DFT results

| Compound | Space group | System | Functional | Remark | Result |
|---|---|---|---|---|---|
| NaAlMo2O8 | C2/c | - | r2SCAN | - | rms displacement along one axis at 0 K (Na) 0.074 Å; rms displacement along one axis at 0 K (Al) 0.046 Å; rms displacement along one axis at 0 K (Mo) 0.036 Å; rms displacement along one axis at 0 K (O) 0.064 Å |
| SiO₂ (silicon dioxide) | Cmc2₁, #36 | hole carriers | HSE06 with spin–orbit coupling | The holes are so heavy that they may hop rather than move in bands, which the calculation assumes | Seebeck coefficient at 300 K (doping 1e+18 per cm³) 703 μV/K; Seebeck coefficient at 300 K (doping 1e+19 per cm³) 504 μV/K; Seebeck coefficient at 300 K (doping 1e+20 per cm³) 308 μV/K; Seebeck coefficient at 300 K (doping 1e+21 per cm³) 124 μV/K |
| Sr₂Zn₂O₂TeSe | P3m1, #156 | - | r2SCAN | - | static permittivity 10.8 |
| β-silver vanadium trioxide | Cm, #8 | - | r²SCAN with spin–orbit coupling | The holes are so heavy that they may hop rather than move in bands, which the calculation assumes | undoped carriers of each sign (900 K) 3.9e+16 per cm³ |
| Ir₄Si₅ | P2₁/m, #11 | - | HSE06 with spin–orbit coupling | - | undoped Seebeck coefficient with scattering by density of states (300 K) -7 μV/K; undoped Seebeck coefficient with scattering by density of states (600 K) -17 μV/K; undoped Seebeck coefficient with scattering by density of states (900 K) -26 μV/K |
| InN (indium(III) nitride) | F4̄3m, #216 | T = 600 K | r2SCAN | - | frequency below which heat is carried (50%) 95 cm-1; frequency below which heat is carried (90%) 165 cm-1 |
| wurtzite beryllium sulphide | - | - | r2SCAN | - | mean longitudinal polar phonon 83 meV |
| Cu2CdGeSe2S2 | Fmm2 | - | r²SCAN with spin–orbit coupling | The undoped crystal's own electrons and holes change the coefficient by 10 μV/K or more up to 10¹⁸ per cm³ at 600 K and up to 10¹⁹ at 900 K, and the second set's often at heavier doping and lower temperature too. Those values, of which some even have their sign reversed, hang on the gap, and on giving electrons and holes the same relaxation time. r2SCAN usually makes a gap too narrow. HSE06 gives these bands a gap of 1.19 eV | undoped conductivity over relaxation time (c, 300 K) 0.00020 ×10¹⁸ per Ω m s; undoped conductivity over relaxation time (c, 600 K) 0.058 ×10¹⁸ per Ω m s; undoped conductivity over relaxation time (c, 900 K) 0.47 ×10¹⁸ per Ω m s |
| TlBSe3 | Cc | - | r2SCAN | signs depend on the cell's orientation | piezoelectric stress coefficient (e31) 0.15 C/m²; piezoelectric stress coefficient (e32) 0.11 C/m²; piezoelectric stress coefficient (e33) 0.27 C/m²; piezoelectric stress coefficient (e35) -0.01 C/m² |
| Cu₂MgSiSe₂S₂ | C2, #5 | T = 600 K | r2SCAN | - | frequency below which heat is carried in 100 nm grains (50%) 42 cm-1; frequency below which heat is carried in 100 nm grains (90%) 95 cm-1 |
| LaNi₂Al₅ | Immm, #71 | - | r2SCAN | - | highest phonon energy 56 meV |
| YPdAs | Pnma | at 600 K | r2SCAN | - | frequency below which heat is carried in 100 nm grains (50%) 47 cm-1; frequency below which heat is carried in 100 nm grains (90%) 148 cm-1 |
| chalcopyrite zinc silicon diarsenide | - | hole carriers | PBEsol on HSE06 bands with spin–orbit coupling | - | drift mobility at 300 K (a) 570 cm²/(V s); drift mobility at 300 K (c) 940 cm²/(V s) |
| Ag₂SnSeS₂ | Cmc2₁, #36 | - | r²SCAN with spin–orbit coupling | The undoped crystal's own electrons and holes change the coefficient by 10 μV/K or more up to 10¹⁹ per cm³ at 600 K and up to 10²⁰ at 900 K, and the second set's often at heavier doping and lower temperature too. Those values, of which some even have their sign reversed, hang on the gap, and on giving electrons and holes the same relaxation time. r2SCAN usually makes a gap too narrow. HSE06 gives these bands a gap of 1.04 eV | undoped Seebeck coefficient with scattering by density of states (300 K) -699 μV/K; undoped Seebeck coefficient with scattering by density of states (600 K) -315 μV/K; undoped Seebeck coefficient with scattering by density of states (900 K) -195 μV/K |
| half-Heusler VCoSn | F-43m | electrons | r²SCAN with spin–orbit coupling | The undoped crystal's own electrons and holes change the coefficient by 10 μV/K or more up to 10¹⁸ per cm³ at 600 K and up to 10¹⁹ at 900 K, and the second set's often at heavier doping and lower temperature too. Those values hang on the gap, and on giving electrons and holes the same relaxation time | highest power factor over relaxation time (300 K) 11 ×10¹⁰ W/(m K² s); highest power factor over relaxation time (600 K) 34 ×10¹⁰ W/(m K² s); highest power factor over relaxation time (900 K) 53 ×10¹⁰ W/(m K² s) |
| RbBrF6 | R-3m | electrons | HSE06 with spin–orbit coupling | The electrons are so heavy that they may hop rather than move in bands, which the calculation assumes | highest power factor over relaxation time (300 K) 15 ×10¹⁰ W/(m K² s); highest power factor over relaxation time (600 K) 14 ×10¹⁰ W/(m K² s); highest power factor over relaxation time (900 K) 12 ×10¹⁰ W/(m K² s) |